According to r2SCAN, a single N atom inserted into amorphous Ru37Ta37N26 (in one cell, at the highest saddle of the easiest endless path, with nearby atoms Ru 1.90, Ru 1.90, Ru 2.13, Ta 2.15, Ta 2.46 Å away) (remark: a learned potential made the glass) has a ν_imag of N, frozen host, lowest of three modes of 218 cm^-1, a N vibrational frequency (host atoms fixed, middle of three modes) of 377 cm^-1 and a wavenumber of the highest of three localised nitrogen modes in a rigid host of 799 cm^-1.